## (101) surface of α-cristobalite SiO₂ with 4.9 Q³ silanols/nm², band of the rock of CH3 bonded to N (mixed with the antisymmetric N-C stretch of CH3 bonded to N; the 2nd highest in wavenumber of 3 such; 8 modes per cell) at the reacting site after the step Zn-O-H* + Hf(NMe2)4 → Zn-O-Hf(NMe2)3* + HNMe2 (earlier: ZnMe2 binds at O-H and loses Me as CH4, then H2O replaces the grafted group's Me with OH, releasing CH4), 1.6 nm² cell
rev-vdW-DF2 results
remark: not checked against measurements; the product may have lower forms
infrared band strength per cell for out-of-plane polarisation: 6.2 km/mol

## hydroxylated α-Al₂O₃(0001) (15.3 bridging OH/nm²), band of the wag of CH2 bonded to C and Ru (mixed with the bend of OH bonded to two Al; 2 modes per cell) at the reacting site after the step Ru(dmbd)(CO)3 → Ru(dmbd)(CO)2* + CO (dmbd = 2,3-dimethylbutadiene), 1.4 nm² cell
rev-vdW-DF2 results
remark: not checked against measurements; the product may have lower forms
infrared band strength per cell for out-of-plane polarisation: 11 km/mol

## amorphous Si₃N₄ surface terminated with 4.3 NH₂ and 4.3 NH groups per nm², band of the scissor of NH2 bonded to Si (2 modes per cell) at the reacting site after the step N-H* + Hf(NMe2)4 → N-Hf(NMe2)3* + HNMe2, 1.2 nm² cell
DFT (PBEsol) results
remark: not checked against measurements; one small patch, and a learned potential made the glass; the product may have lower forms
infrared band strength per cell for out-of-plane polarisation: 16 km/mol

## OH/H-terminated AlN(101̄0) (one OH on each surface Al, one H on each surface N), band of the Al-O stretch of OH bonded to Al (2 modes per cell) at the reacting site after the step O-H* + HfCl4 → O-HfCl3* + HCl, 0.9 nm² cell
HSE06-D3(BJ) results
remark: not checked against measurements; this method's intensities are noisy here, and weak ones by twofold or more; the product may have lower forms
infrared band strength per cell for out-of-plane polarisation: 20 km/mol

## bare Ru(0001), band of the symmetric Ru-Mo stretch of Mo bonded to two Cl and four Ru (mixed with the symmetric Mo-Cl stretch of Cl bonded to Mo and Ru; one mode per cell) at the reacting site after the step MoCl3* → MoCl2* + Cl* (earlier: MoCl5 dissociates at its bond to Cl, then the fragment gives Cl to the face), 1.0 nm² cell
rev-vdW-DF2 results
remark: not checked against measurements; other bonds also changed, which the equation doesn't show; the product may have lower forms
infrared band strength per cell for out-of-plane polarisation: 3.5 km/mol

## W(110) (clean), band of the skeletal bend at N bonded to two C and two W (mixed with the skeletal bend at W bonded to N and 10 W; the 3rd highest in wavenumber of 3 such; one mode per cell) at the reacting site after the step SiMe3(NMe2) → SiMe3* + NMe2*, 1.1 nm² cell
DFT (PBEsol) results
remark: not checked against measurements; the product may have lower forms
infrared band strength per cell for out-of-plane polarisation: 0.0 km/mol

## Ge(001)-2×1 with all other surface sites capped by H, band of the antisymmetric deformation of GeH3 bonded to Ge (2 modes per cell) at the reacting site before the step GeH3* → GeH* + H2(g) (at the two atoms of one dimer (Ge-GeH3 and Ge-H)), 2.6 nm² cell
DFT (PBEsol) results
remark: not checked against measurements
infrared band strength per cell for out-of-plane polarisation: 0.6 km/mol

## bare Si(100), with buckled dimers (p(2×2)), band of the Si-Si stretch of Si bonded to three C and Si (mixed with the motion of the slab's own bonds; one mode per cell) at the reacting site after the step SiMe3(NMe2) → SiMe3* + NMe2*, 1.2 nm² cell
DFT (PBEsol) results
remark: not checked against measurements; the product may have lower forms; rough, from few k-points
IR intensity per cell summed over both in-plane directions: 29 km/mol

## hydroxylated m-HfO₂(1̄11) (2.3 terminal OH and 2.3 μ-OH per nm²), band of the O-H stretch of hydrogen-bonded OH bonded to two Hf (one mode per cell) at the reacting site after the step O-H* + RuCp2 → O-Ru(C5H5)* + CpH, 1.3 nm² cell
rev-vdW-DF2 results
remark: not checked against measurements; the product may have lower forms
infrared band strength per cell for out-of-plane polarisation: 21 km/mol

## Ir(111) (clean), band of the up-and-down vibration of H bonded to three Ir (one mode per cell) at the reacting site after the step SiHMe3 → SiMe3* + H*, 1.0 nm² cell
DFT (PBEsol) results
remark: not checked against measurements; the product may have lower forms
infrared band strength per cell for out-of-plane polarisation: 0.0 km/mol

## Si0.5Ge0.5(100)-(2×1), with one H on each dimer atom, band of the Ge-H stretch of GeH bonded to two Ge and Si (one mode per cell), 1.2 nm² cell
r²SCAN+rVV10 results
remark: not checked against measurements; one random arrangement of the alloy
infrared band strength per cell for out-of-plane polarisation: 4.9 km/mol

## amorphous InGaZnO4 with 6.9 OH per nm², band of the C-C stretch of CH3 bonded to C (one mode per cell) at the reacting site after the step O-H* + ZnEt2 → O-ZnEt* + C2H6, 1.2 nm² cell
DFT (PBEsol) results
remark: not checked against measurements; one small patch, and a learned potential made the glass; the product may have lower forms; rough, from few k-points
IR intensity per cell summed over both in-plane directions: 4.7 km/mol

## hydroxylated monoclinic ZrO2(-111), with 4.5 bridging OH per nm², band of the Zr-O stretch of O bonded to Hf and Zr (mixed with the antisymmetric Zr-O stretch of O bonded to Hf and three Zr; one mode per cell) at the reacting site before the step O-H* + O-HfCl3* → (O)2HfCl2* + HCl (earlier: HfCl4 binds at O-H and loses Cl as HCl), 1.3 nm² cell
rev-vdW-DF2 results
remark: not checked against measurements; less sure, as it couples to atoms that were held
infrared band strength per cell for out-of-plane polarisation: 20 km/mol

## hydroxylated hexagonal La2O3(0001), with 10.0 OH per nm², band of the bend of OH bonded to three La (mixed with the bend of OH bonded to Hf and two La; the 2nd highest in wavenumber of 4 such; 2 modes per cell) at the reacting site before the step O-H* + O-HfCl3* → (O)2HfCl2* + HCl (earlier: HfCl4 binds at O-H and loses Cl as HCl), 1.2 nm² cell
DFT (PBEsol) results
remark: not checked against measurements; one of several forms of this termination; rough, from few k-points
IR intensity per cell summed over both in-plane directions: 210 km/mol

## 4H-SiC(0001):H (1 H per top Si), band of the antisymmetric C-H stretch of CH3 bonded to N (the 2nd highest in wavenumber of 3 such; 3 modes per cell) at the reacting site after the step Si-H* + Hf(NMe2)4 → Si-Hf(NMe2)3* + HNMe2, 1.0 nm² cell
rev-vdW-DF2 results
remark: not checked against measurements; the product may have lower forms
infrared band strength per cell for out-of-plane polarisation: 3.6 km/mol

## bare Mo(110), band of the symmetric C-H stretch of CH3 bonded to C (2 modes per cell) at the reacting site after the step SiH3(NiPr2) → SiH3* + NiPr2*, 1.1 nm² cell
r²SCAN+rVV10 results
remark: not checked against measurements; the product may have lower forms
infrared band strength per cell for out-of-plane polarisation: 10 km/mol